crystal, space group, case, theory, remark, calculated E_gap [eV]
monoclinic SnGe4Si, No. 8, -, DFT (PBEsol), -, 0.0
orthorhombic Ca4AuSnN2(110) surface, No. 38, film thickness 7.1 Å, HSE06 hybrid DFT, -, 0.0
monoclinic SrPb2O2Cl2, No. 12, "atomically thin sheet, 3 layers thick", HSE06 hybrid DFT, -, 3.6
monoclinic Mg2SnGe2O8, No. 12, -, HSE12s, -, 5.1
TaNb2, -, "(001)-oriented film, thickness ≈ 10 Å", HSE12, -, 0.0
monoclinic Cs3K2AuBi2, No. 12, -, HSE06 hybrid DFT, -, 1.0
MgSc4Ag, -, "(101)-oriented film, about 13 Å thick, with zirconium in place of the outermost scandium", HSE06 hybrid DFT, -, 0.0
monoclinic AgTeSe4(110) surface, No. 13, film thickness 4.0 Å, HSE06 hybrid DFT, -, 0.0
orthorhombic LaYCo2(010) surface, No. 38, film thickness 4.0 Å, WC, -, 0.0
monoclinic CrPd2Au6(001) surface, No. 12, film thickness 12.1 Å, r2SCAN meta-GGA, not the ground state, 0.0
tetragonal Ti4Ga5Sn(110) surface, No. 83, film thickness 17.9 Å, HSEsol, -, 0.0
monoclinic Y5Ir2(001) surface, No. 15, film thickness 10.6 Å, DFT (PBEsol), -, 0.0